Computed values

Calculations on a shorted capacitor of polar (Pca21) Hf0.5Zr0.5O2 (001) between Mo(110) electrodes (8 cation planes thick, ordered alloy, bcc Mo strained to fit the film, abrupt single-domain model, polarization counted from cubic fluorite, with Nb in place of the metal of the electrode's first plane at its top interface, polarized toward the top interface) with r²SCAN+rVV10 (remark: not checked against measurements) yield a film-center-to-bulk ratio of out-of-plane polarization of 93 %.